Task: estimate the r2SCAN+U result for CrKO12P4 in C2/m, No. 12.
Answer: site moments (Cr) 2.43 μB

Q: What does r2SCAN+U+rVV10 give for At2MnO in C2/m, No. 12?
A: The site moments (Mn) is 3.21 μB.